Calculated properties

gaseous MgCl(OH), name: chloro(hydroxo)magnesium | ωB97M-V without VV10//ωB97X-D3(BJ) (remark: not checked against measurements) | rotationally averaged electronic polarisability in the static limit 5.83 Å3
gaseous TeHI, name: hydridoiodotellurium | ωB97M-V without VV10//ωB97X-D3(BJ) (remark: not checked against measurements) | rotationally averaged electronic polarisability in the static limit 11.4 Å3